{"compound": "Mg2NiRu3Sn2", "space_group": "P-4m2", "method": "a learned potential, on a structure that the potential relaxed and DFT didn't", "V_MLIP (MLIP-relaxed geometry, not DFT-relaxed) [Å3/atom]": 15.09, "MLIP formation energy (MLIP-relaxed structure, no DFT relaxation) [eV per atom]": -0.222, "energy relative to competing phases from a machine-learning potential, on a geometry optimized with the potential but not with DFT [meV/atom]": -8}
{"compound": "Ni5Pd5CuSn", "space_group": "P4mm", "method": "a learned potential, on a structure that the potential relaxed and DFT didn't", "V_MLIP (MLIP-relaxed geometry, not DFT-relaxed) [Å3/atom]": 13.08, "MLIP formation energy (MLIP-relaxed structure, no DFT relaxation) [eV per atom]": -0.166, "energy relative to competing phases from a machine-learning potential, on a geometry optimized with the potential but not with DFT [meV/atom]": 62}
{"compound": "ZnNH", "space_group": "C2", "method": "a learned potential, on a structure that the potential relaxed and DFT didn't", "V_MLIP (MLIP-relaxed geometry, not DFT-relaxed) [Å3/atom]": 9.02, "MLIP formation energy (MLIP-relaxed structure, no DFT relaxation) [eV per atom]": -0.145, "energy relative to competing phases from a machine-learning potential, on a geometry optimized with the potential but not with DFT [meV/atom]": 4}
{"compound": "Li4SiO4", "space_group": "Cm", "measured": "Li4SiO4 (P21/m): formation enthalpy = -543.2 kcal/mol, or -2.617 eV/atom (single crystal, 298 K)", "method": "a learned potential, on a structure that the potential relaxed and DFT didn't", "V_MLIP (MLIP-relaxed geometry, not DFT-relaxed) [Å3/atom]": 9.02, "MLIP formation energy (MLIP-relaxed structure, no DFT relaxation) [eV per atom]": -2.635, "energy relative to competing phases from a machine-learning potential, on a geometry optimized with the potential but not with DFT [meV/atom]": 46}
{"compound": "Na2B2TeO7", "space_group": "C2/c", "method": "a learned potential, on a structure that the potential relaxed and DFT didn't", "V_MLIP (MLIP-relaxed geometry, not DFT-relaxed) [Å3/atom]": 9.31, "MLIP formation energy (MLIP-relaxed structure, no DFT relaxation) [eV per atom]": -2.068, "energy relative to competing phases from a machine-learning potential, on a geometry optimized with the potential but not with DFT [meV/atom]": 36}
{"compound": "LiCu4Ge3", "space_group": "Pmm2", "method": "a learned potential, on a structure that the potential relaxed and DFT didn't", "V_MLIP (MLIP-relaxed geometry, not DFT-relaxed) [Å3/atom]": 13.55, "MLIP formation energy (MLIP-relaxed structure, no DFT relaxation) [eV per atom]": 0.023, "energy relative to competing phases from a machine-learning potential, on a geometry optimized with the potential but not with DFT [meV/atom]": 136}
{"compound": "NaRhTiO4", "space_group": "Pmc21", "method": "a learned potential, on a structure that the potential relaxed and DFT didn't", "V_MLIP (MLIP-relaxed geometry, not DFT-relaxed) [Å3/atom]": 10.78, "MLIP formation energy (MLIP-relaxed structure, no DFT relaxation) [eV per atom]": -2.097, "energy relative to competing phases from a machine-learning potential, on a geometry optimized with the potential but not with DFT [meV/atom]": 80}
{"compound": "Ni4Pd4CuSn", "space_group": "Cmmm", "method": "a learned potential, on a structure that the potential relaxed and DFT didn't", "V_MLIP (MLIP-relaxed geometry, not DFT-relaxed) [Å3/atom]": 13.22, "MLIP formation energy (MLIP-relaxed structure, no DFT relaxation) [eV per atom]": -0.190, "energy relative to competing phases from a machine-learning potential, on a geometry optimized with the potential but not with DFT [meV/atom]": 76}
{"compound": "Li3SrSiN3", "space_group": "C2/m", "method": "a learned potential, on a structure that the potential relaxed and DFT didn't", "V_MLIP (MLIP-relaxed geometry, not DFT-relaxed) [Å3/atom]": 11.00, "MLIP formation energy (MLIP-relaxed structure, no DFT relaxation) [eV per atom]": -0.927, "energy relative to competing phases from a machine-learning potential, on a geometry optimized with the potential but not with DFT [meV/atom]": 55}
{"compound": "BaBPH2", "space_group": "Pnma", "method": "a learned potential, on a structure that the potential relaxed and DFT didn't", "V_MLIP (MLIP-relaxed geometry, not DFT-relaxed) [Å3/atom]": 17.69, "MLIP formation energy (MLIP-relaxed structure, no DFT relaxation) [eV per atom]": -0.528, "energy relative to competing phases from a machine-learning potential, on a geometry optimized with the potential but not with DFT [meV/atom]": 143}
{"compound": "CaBiWPO8", "space_group": "I-4m2", "method": "a learned potential, on a structure that the potential relaxed and DFT didn't", "V_MLIP (MLIP-relaxed geometry, not DFT-relaxed) [Å3/atom]": 13.63, "MLIP formation energy (MLIP-relaxed structure, no DFT relaxation) [eV per atom]": -2.386, "energy relative to competing phases from a machine-learning potential, on a geometry optimized with the potential but not with DFT [meV/atom]": 87}
{"compound": "KTl5S3", "space_group": "Cm", "method": "a learned potential, on a structure that the potential relaxed and DFT didn't", "V_MLIP (MLIP-relaxed geometry, not DFT-relaxed) [Å3/atom]": 29.59, "MLIP formation energy (MLIP-relaxed structure, no DFT relaxation) [eV per atom]": -0.462, "energy relative to competing phases from a machine-learning potential, on a geometry optimized with the potential but not with DFT [meV/atom]": 23}